Q: What does vdW-DF-C09 give for the (010) surface of RbAu2AsS4 (space group I222) (11.8 Å film)?
A: The ionization potential (IP) is 5.78 eV.

Q: What does r2SCAN give for a neutral Zr-site vacancy (VZr) (next to 1 S, 4 Se and 1 Te) in a sheet of Zr$_{3}$S$_{2}$Se$_{3}$Te (27-atom supercell, referenced to the pure elements)?
A: The energy of formation is 5.68 eV.

Q: What does HSE06 give for ordered Cd$_{0.5}$Hg$_{0.5}$Te (space group P3m1)?
A: The calculated VBM–CBM gap is 0.56 eV.

Q: What does r2SCAN+SOC give for a substitutional P impurity at the Sb site (PSb) in BaMg$_{2}$SbBi (space group P3m1) (1 in every 9 substituted)?
A: The substitution energy is -0.07 eV.

Q: What does r2SCAN give for a neutral Y-site vacancy (VY) (next to 2 Pd and 2 Se) in Y$_{7}$Pd$_{2}$Se$_{2}$ (space group Imm2) (33-site supercell)?
A: The DOS near E$_{F}$ (about ±0.4 eV) is 0.830 states/eV per atom.

Q: What does rVV10 give for TaMoS$_{3}$Se (space group Cm)?
A: The DOS near E$_{F}$ (about ±0.2 eV) is 0.552 states/eV per atom, the G$_{VRH}$ is 32.37 GPa, the VRH Young's modulus is 80.90 GPa and the Voigt-Reuss-Hill Poisson ratio ν$_{VRH}$ is 0.250.

Q: What does HSE06 give for a ZnInNO(100) slab (space group Pca2$_{1}$) (8.8-Å-thick slab)?
A: The ionization potential (IP) is 5.94 eV.

Q: What does r2SCAN give for MgHf$_{2}$Ir$_{3}$ (space group P4/mmm)?
A: The DOS near E$_{F}$ (about ±0.2 eV) is 0.382 states/eV per atom.

Task: estimate the PBEsol result for ordered Ga$_{0.5}$Al$_{0.5}$Sb$_{0.25}$P$_{0.75}$ (space group Pm).
Answer: directionally averaged hole effective mass (harmonic mean) 0.205 m0 and formation energy referenced to the R3m phases of GaAlSb$_{2}$ and GaAlP$_{2}$ 48.70 meV per atom

Task: estimate the r2SCAN result for Ti substituting for Si (site 2 of 3) in orthorhombic BaSi2 (space group Pnma) (1 in 16).
Answer: lattice constant a 8.985 Å, b 6.842 Å, length of lattice vector c 11.55 Å, avg. dopant–NN distance (3 neighbors) 2.648 Å and relative change in volume per atom 0.182 %

Task: estimate the r2SCAN result for CaZn$_{6}$Ge$_{2}$ (space group P4/mmm).
Answer: lattice constant a 4.041 Å, length of lattice vector c 9.330 Å, density 6.297 g cm⁻³, mean nearest-neighbour distance 2.655 Å and mean separation ⟨d⟩ between zinc and its 6 closest neighbors 2.673 Å

Q: What does WC give for Ta substituting for Nb (site 2 of 2) in Nb2TiSiC4 (space group P3m1) (1 in 8)?
A: The DOS near E$_{F}$ (about ±0.4 eV) is 0.453 states/eV per atom.